First-principles data

DFT-r2SCAN predicts that a neutral Tl interstitial (Tl_i) in TlFeS2 [C2/m] (32-atom cell) (remark: doubtful) has a maximum displacement of a host atom from its unrelaxed position of 1.552 Å.
DFT-r2SCAN predicts that a neutral Al interstitial (Al_i) in GaAl6PAs6 [R3m] (42-atom cell) has a maximum displacement of a host atom from its unrelaxed position of 1.685 Å.
DFT-r2SCAN gives a neutral Rb interstitial (Rb_i) in Rb2PdH6 [Fm-3m] (36-atom cell) a maximum displacement of a host atom from its unrelaxed position of 0.129 Å.
DFT-r2SCAN predicts that a neutral S interstitial (S_i) in Hg3Zn5SSe7 [Pm] (32-atom cell) has a maximum displacement of a host atom from its unrelaxed position of 1.251 Å.
DFT-r2SCAN predicts that a neutral Rb interstitial in RbGaSbH [P3m1] (36-atom cell) has a maximum displacement of a host atom from its unrelaxed position of 0.568 Å.
DFT-HSE06 gives a neutral Ba interstitial in Ba2VPO7 [Cm] (33-atom cell) a maximum displacement of a host atom from its unrelaxed position of 1.701 Å.
DFT-r2SCAN predicts that a neutral Ga interstitial (Ga_i) in Ga6N4PAs [P3m1] (36-atom cell) (remark: doubtful: the cell, or its vacuum, may be too small for this result) has a maximum displacement of a host atom from its unrelaxed position of 2.279 Å.
DFT-r2SCAN predicts that neutral interstitial Li (Li_i) in MgCdHg2Se4 [P3m1] (32-atom cell) has a maximum displacement of a host atom from its unrelaxed position of 0.171 Å.
DFT-r2SCAN predicts that neutral antisite As on the Pt sublattice (As_Pt) (next to 1 As) in Ba2Pt8As [Cm] (33-atom cell) has a maximum displacement of a host atom from its unrelaxed position of 0.187 Å.
DFT-r2SCAN gives a neutral He interstitial in ZrIn6 [Fm-3m] (28-atom cell) a maximum displacement of a host atom from its unrelaxed position of 0.026 Å.
DFT-r2SCAN predicts that a neutral Sr interstitial in Ba3Sr2Ca [Cmmm] (24-atom cell) has a maximum displacement of a host atom from its unrelaxed position of 2.958 Å.
r2SCAN+D3(BJ) gives a neutral Pt interstitial (Pt_i) in PtSeTe [P3m1] (45-atom cell) a maximum displacement of a host atom from its unrelaxed position of 0.231 Å.
DFT-r2SCAN gives a neutral Fr interstitial (Fr_i) in FrNiBr3 [P6_3/mmc] (30-atom cell) a maximum displacement of a host atom from its unrelaxed position of 0.929 Å.
DFT-r2SCAN gives a neutral Ga interstitial (Ga_i) in Ga2SSe2 [I4_1md] (50-atom cell) a maximum displacement of a host atom from its unrelaxed position of 0.491 Å.
r2SCAN+D3(BJ) gives a neutral S interstitial (S_i) in NbSnS2Se2 [P-3m1] (24-atom cell) a maximum displacement of a host atom from its unrelaxed position of 1.446 Å.
DFT-r2SCAN predicts that a neutral F interstitial (F_i) in InMnGaF6 [P312] (27-atom cell) has a maximum displacement of a host atom from its unrelaxed position of 0.923 Å.
DFT-PBEsol gives a neutral Cl interstitial (Cl_i) in PbCl2-type europous chloride (24-atom cell) a maximum displacement of a host atom from its unrelaxed position of 2.088 Å.
DFT-r2SCAN predicts that a neutral vacant Sr site (Va_Sr) (10-fold site) in Sr2ZnAsBi [Cmc2_1] (30-atom cell) has a maximum displacement of a host atom from its unrelaxed position of 0.351 Å.
DFT-r2SCAN gives a neutral Ti interstitial in Ti2C [P-3m1] (27-atom cell) a maximum displacement of a host atom from its unrelaxed position of 0.189 Å.
r2SCAN+D3(BJ) gives a neutral Te interstitial in HfZrTa2Te8 [P-3m1] (36-atom cell) a maximum displacement of a host atom from its unrelaxed position of 0.963 Å.
DFT-r2SCAN gives a neutral Cu interstitial in SrZn2F6 [C2/m] (36-atom cell) a maximum displacement of a host atom from its unrelaxed position of 0.651 Å.
DFT-r2SCAN predicts that a neutral I interstitial (I_i) in KGeO6I [P312] (54-atom cell) has a maximum displacement of a host atom from its unrelaxed position of 0.677 Å.
DFT-r2SCAN gives a neutral Ca interstitial in Ca2Pd4PAs3 [P-4m2] (40-atom cell) a maximum displacement of a host atom from its unrelaxed position of 2.414 Å.
DFT-r2SCAN gives a neutral vacant In site (Va_In) (4-fold site) in ScPd2In7 [I4/mmm] (30-atom cell) a maximum displacement of a host atom from its unrelaxed position of 0.157 Å.
DFT-r2SCAN gives a neutral Rb interstitial (Rb_i) in Rb2LiVO4 [Cmc2_1] (32-atom cell) a maximum displacement of a host atom from its unrelaxed position of 0.982 Å.
DFT-r2SCAN predicts that neutral interstitial N (N_i) in ScTaFe4 [F-43m] (24-atom cell) has a maximum displacement of a host atom from its unrelaxed position of 0.413 Å.
DFT-r2SCAN predicts that a neutral Zr interstitial in ZrSnS2Te2 [Cm] (24-atom cell) has a maximum displacement of a host atom from its unrelaxed position of 0.501 Å.
DFT-r2SCAN predicts that neutral interstitial Cu (Cu_i) in Pb5SSe2Te2 [C2/m] (30-atom cell) has a maximum displacement of a host atom from its unrelaxed position of 0.245 Å.
DFT-r2SCAN predicts that neutral antisite Bi on the Zr sublattice (Bi_Zr) in ZrBi [P2_13] (32-atom cell) has a maximum displacement of a host atom from its unrelaxed position of 0.180 Å.
DFT-r2SCAN gives a neutral vacant Pt site (Va_Pt) (11-fold site) in Pt5SnP [P4/mmm] (28-atom cell) a maximum displacement of a host atom from its unrelaxed position of 0.104 Å.
DFT-r2SCAN gives neutral interstitial N (N_i) in Pt6AgSn [P4/mmm] (32-atom cell) a maximum displacement of a host atom from its unrelaxed position of 0.240 Å.
DFT-r2SCAN gives neutral interstitial B (B_i) in MgY4Te5 [I4/m] (30-atom cell) a maximum displacement of a host atom from its unrelaxed position of 1.391 Å.